| Compound | Symmetry | Case | Functional | Remark | Result |
|---|---|---|---|---|---|
| CdMg6S7 | No. 160 | - | r²SCAN+rVV10 | - | mean atomic volume 23 Å^3/atom |
| Rb4Pd2SeS3 | No. 8 | - | r²SCAN+D3(BJ) | - | calculated E_gap 1.3 eV |
| RbKNaRhH6 | No. 156 | - | HISS+SOC | - | calculated E_gap 5.0 eV |
| TaTiVSi6 | No. 42 | - | r2SCAN meta-GGA | - | mean atomic volume 14 Å^3/atom |
| Li2GaO2F | No. 164 | - | PET-OMAD-S (machine-learned potential) | without LO-TO splitting | top zone-centre optical mode 616 cm-1 |
| NaLiSeO4 | No. 82 | - | SevenNet-0 (machine-learned potential) | - | elastic modulus C44 13.91 GPa; Poisson's ratio (Hill) 0.340; speed of sound (longitudinal, polycrystalline) 4.175 km s⁻¹; aggregate shear-wave velocity VS 2.057 km s⁻¹; θD from the mean sound velocity 275.3 K |
| Ti3Al5 | No. 25 | same cell size and shape as Cu3Al5 | r2SCAN meta-GGA | - | density of states within about 0.2 eV of the Fermi energy 0.797 states/eV per atom |
| SrLaZn2Si2 | No. 164 | - | DFT-LDA | - | E_form -0.6 eV atom⁻¹ |